crystal & space group & system & functional & remark & log₁₀ c$_{v}$ for 50% Cl trapping at 100 °C (c$_{v}$ in vacancies per host atom) & log₁₀ c$_{v}$ for 50% Cl trapping at 400 °C (c$_{v}$ in vacancies per host atom) & log₁₀ c$_{v}$ for 50% Cl trapping at 800 °C (c$_{v}$ in vacancies per host atom) \\
\hline
Nb2N & P-31m & Cl trapped at a vacancy of Nb & r2SCAN meta-GGA & not checked against measurements; the lowest interstitial has a host atom off its site, which may take a high barrier to reach; in the undisturbed crystal it would dissolve less, bind to vacancies more strongly and perhaps move faster & -51.8 & -28.9 & -18.3 \\
CoSi & P2$_{1}$3, cubic & V_Si–Cl complex & PBEsol on rescaled r2SCAN geometries & not checked against measurements; the small cell strains the interstitial, raising its energy & -95.6 & -53.2 & -33.5 \\